First-principles data

Within HSE06, Mg4Pd3In [P4/mmm, #123] is found to have a DOS near E_F (about ±0.2 eV) of 0.254 states/eV per atom.